Computed values

We ran DFT-r2SCAN on the (10-11) surface of MgScAlO4 in R3m and found that its surface formation energy is 1.3 J/m2. When cubic AlMnRuV in F-43m (double counting: fixed, bands: r2scan, kelvin: 600) is calculated with r²SCAN+DMFT at 600 K with a fixed double counting, the percentage of magnetic-ion-derived states at the poorer edge of the DMFT gap Eg, reported as 0 if Eg is zero or set by a wide band is 0.00 %. We ran diffusion Monte Carlo on cohesion (with LDA's fixed nodes) on monoclinic B2N2Se in P2 and found that its E_coh (DMC) is 5.97 eV atom⁻¹. We ran r²SCAN+U on monoclinic ZrO2 in P21/c and found that its ΔEf is -3.8 eV atom⁻¹. As measured, ZrO2 (P21/c) has a formation enthalpy of -258.1 kcal/mol, or -3.731 eV/atom (monoclinic). We ran DFT-r2SCAN on hexagonal C2Cr2MgV in P6_3/mmc and found that its ΔEf is -0.2 eV atom⁻¹. When monoclinic Au2O6Ru in P2_1/c is calculated with r²SCAN+rVV10, the total magnetic moment per atom is 0.0 Bohr magnetons per atom. When monoclinic Bi2SbTe6Y in P2_1/c is calculated with r²SCAN+rVV10, the volume is 35 A^3/atom. We ran DFT-r2SCAN on orthorhombic O3ReSr in Cmc2_1 and found that its total magnetic moment per atom is 0.6 Bohr magnetons per atom. When ThMn12-type Fe12Y is calculated with DFT-r2SCAN, the volume is 13 A^3/atom. When monoclinic Au4Fe in C2/m is calculated with DFT-r2SCAN, the ΔEf is 0.1 eV atom⁻¹. When rhombohedral CuF6Ta in R-3 is calculated with r²SCAN+U, the total magnetic moment per atom is 0.0 Bohr magnetons per atom. We ran DFT-r2SCAN on cubic Cu19Pd13 in Fm-3m and found that its ΔEf is -0.1 eV atom⁻¹. When orthorhombic B4MnZr in Pbam (double counting: fixed, bands: r2scan, kelvin: 600) is calculated with r²SCAN+DMFT at 600 K with a fixed double counting, the percentage of magnetic-ion-derived states at the poorer edge of the DMFT gap Eg, reported as 0 if Eg is zero or set by a wide band is 0.00 %. We ran DFT-r2SCAN on tetragonal Al8LaMn4 in I4/mmm and found that its site magnetic moment (max.) is 2.96 Bohr magnetons, its net magnetization is 0.00 T, its magnitude of the spin polarisation P at the Fermi energy is 0.00 % and its energy change from FM to the most stable non-FM ordering is -9 meV per magnetic atom. We ran DFT-r2SCAN on trigonal Ca4O5Sn in P-3m1 and found that its volume is 14 A^3/atom. When monoclinic CrIr2MoO10 in Pc is calculated with DFT-r2SCAN, the ΔEf is -1.4 eV atom⁻¹.